Computed values

| Formula | Space group | Case | Functional | Remark | Result |
|---|---|---|---|---|---|
| hafnium zirconate | Pc | complex of F on the O site and Si on the Hf site (FO–SiHf), polar orthorhombic phase, Hf and Zr in alternate (001) planes, charge 0, spin 1/2, on the O site with 2 Hf and 1 Zr at a mean 2.11 Å, about C1 symmetry, nucleus: O with 1 Si at 1.70 Å and 2 Zr at 2.11 to 2.26 Å, 1.7 Å from the atom with the most spin | PBEsol on HSE06 geometries | this charge is never the stable one | isotropic hyperfine parameter a for ¹⁷O -40.1 MHz; A$_{dip}$(¹⁷O) (A∥ = A$_{iso}$ + 2A_dip) -5.59 MHz; ¹⁷O quadrupole coupling constant -2.94 MHz; Voronoi spin population of the atom 0.039 electrons |
| ($\bar{1}$11) facet of monoclinic HfO$_2$ hydroxylated to 2.3 terminal and 2.3 bridging OH sites per nm² | - | band of the Ru-C stretch of CH bonded to two C and Ru (2 modes per cell) at the reacting site after the step O-H* + Ru(EtCp)(dmpd) → O-Ru(EtCp)* + Hdmpd (dmpd = 2,4-dimethylpentadienyl), 1.3 nm² cell | PBEsol | such values missed their lab check in r2SCAN+rVV10; the product may have lower forms | intensity-weighted band centre (harmonic) 430 cm^-1 |
| o-phase Hf$_{0.5}$Zr$_{0.5}$O$_2$ with W(001) top and bottom electrodes and 6.0 added O per nm² | - | N on O's site (1.3 Å outside the electrode's outer plane that the polarization points away from; nearest its centre are N at 0.0 Å, W at 1.9 Å and W at 2.1 Å) in a stack | PBEsol on r2SCAN geometries | atoms' shifts narrowly missed their lab check; one small model of the interface; the stack has a lower, rebuilt form | W 4f ΔBE due to the defect (initial state, single atom, r = 1.9 Å from the defect centre) -0.10 eV; W 4f ΔBE due to the defect (initial state, single atom, r = 2.1 Å from the defect centre) -0.11 eV; Hf 4f ΔBE due to the defect (initial state, single atom, r = 2.1 Å from the defect centre) -0.17 eV; O 1s ΔBE due to the defect (initial state, single atom, r = 2.7 Å from the defect centre) -0.05 eV; O 1s ΔBE due to the defect (initial state, single atom, r = 2.9 Å from the defect centre) -0.14 eV; O 1s ΔBE due to the defect (initial state, single atom, r = 3.0 Å from the defect centre) -0.05 eV |
| (100) face of β-ZrF$_4$ | - | ligand transfer F* + Ga(NMe2)3 → NMe2* + GaF(NMe2)2, which hands NMe2 to a top Zr atom (originally bonded to 6 F), 1.54 nm² cell | transition-state theory on r2SCAN+rVV10 | this method missed its lab check on barriers; a lower path may exist; the products lie above the transition state | log10(k/s⁻¹) from the adsorbed state at 150 °C 5.2; log10(k/s⁻¹) from the adsorbed state at 250 °C 6.6; log10(k/s⁻¹) from the adsorbed state at 350 °C 7.6 |